| Formula | Case | Theory | Remark | Result |
|---|---|---|---|---|
| H3PO4-induced splitting of the Si–N bond in a water-solvated silicon nitride cluster (Si(NHSiH3)(NH2)2-NH2) | 3 added explicit waters, c(etchant) = 1 mol/L, along the associative path | PBE0-D3(BJ)/SMD//B3LYP-D4 | this method missed its lab check | ΔG(IM2) relative to isolated reactants (adduct, T = 25 °C) -28.6 kJ/mol |
| the aqueous cleavage of the Si-O bond of Si(OSiH3)2(OH)-OSiH3 (a cluster model of SiO2) by HF with HCl | 3 further explicit waters, etchant at 1 mol/L, its parts already together, associative path | ωB97M-V/SMD//B3LYP-D4 | this method missed its lab check | ΔG(IM2) relative to isolated reactants (adduct, T = 25 °C) 50.5 kJ/mol; free energy of the third activated complex (H transfer) relative to the sum of the individual reactant free energies at 25 °C 51.4 kJ/mol |
| wet-etch step in which HF in water breaks the Ga-Sb bond of the GaSb cluster model Ga(OH)2(H2O)-SbH2 | extra explicit waters: 3, etchant: 1 M, path: new group binds to the metal first | ωB97M-V/C-PCM//B3LYP-D4 | this method missed its lab check; includes the metal's uptake of water; the metal may hold too few waters | Gibbs energy of the second intermediate relative to the separated reactants (with the bond broken and a new group other than water on the metal, 25 °C) 44.2 kJ/mol; free energy of the third activated complex (H transfer) relative to the sum of the individual reactant free energies at 25 °C 63.4 kJ/mol |
| aqueous HF/H3PO4 etching of the Si-O bond of Si(OH)3-OH | associative mechanism, 3 additional explicit waters, preformed etchant complex at 1 mol/L | ωB97M-V/C-PCM//B3LYP-D4 | this method missed its lab check | ΔG(IM2) relative to isolated reactants (adduct, T = 25 °C) 15.0 kJ/mol; Gibbs energy of the third reaction intermediate (adduct) minus the summed Gibbs energies of the individual reactants at 25 °C 19.3 kJ/mol |
| wet-etch step in which HF in water breaks the Si-O bond of the SiO2 cluster model SiF3-OSiH3 | 1 extra explicit H2O, etchant concentration 1 mol/L, stepwise via adduct | ωB97M-V/C-PCM//B3LYP-D4 | this method missed its lab check; a structure keeps a stray imaginary mode | ΔG(IM2) relative to isolated reactants (adduct, T = 25 °C) 27.0 kJ/mol |